First-principles data

1. Pb₂SbVO₆ in No. 38: DFT (r2SCAN) cell volume per atom 17.6 Å³ per atom
2. ordered InSe₀.₂₅S₀.₇₅ in No. 164: r2SCAN+D3(BJ) cell volume per atom 27.2 Å³ per atom